First-principles data

DFT-r2SCAN predicts that B2 TiNi in Pm-3m has a width of the middle 80% of the filled Ni d states of 2.46 eV.